Computed values

[rev-vdW-DF2] I atom transfer from adsorbed SiF2I2 to the Si-terminated Mo3Si(110) surface, leaving SiF2I* (remark: the barrier may be too low, as DFT didn't follow the whole path): Si-I separation at the saddle point for the dissociating bond = 3.12 Å, abs(ν_imag) at the TS, rigid slab = 42 cm⁻¹, net Bader charge of the adsorbate at the transition state = -0.65 e, zero-point energy correction to the forward activation energy = 0.00 eV
[rev-vdW-DF2] SiI3OCH(CH3)2* dissociation into SiI2OCH(CH3)2* and I* on the Si-terminated C49-TiSi2(021) surface (a < c < b): Si-I separation at the saddle point for the dissociating bond = 2.80 Å, abs(ν_imag) at the TS, rigid slab = 14 cm⁻¹, net Bader charge of the adsorbate at the transition state = -0.34 e, zero-point energy correction to the forward activation energy = -0.01 eV
[rev-vdW-DF2] SiHI3(ads) → SiHI2(ads) + I(ads) on NiSi(010) (Ni/Si termination, b < a < c) (remark: a reactant or product has no intact minimum): Si-I separation at the saddle point for the dissociating bond = 3.33 Å, abs(ν_imag) at the TS, rigid slab = 35 cm⁻¹, net Bader charge of the adsorbate at the transition state = -0.54 e
[rev-vdW-DF2] I atom transfer from adsorbed SiH2I to the Si-terminated TaSi2(10-12) surface, leaving SiH2*: Si-I separation at the saddle point for the dissociating bond = 2.90 Å, abs(ν_imag) at the TS, rigid slab = 56 cm⁻¹, net Bader charge of the adsorbate at the transition state = -0.53 e, zero-point energy correction to the forward activation energy = -0.02 eV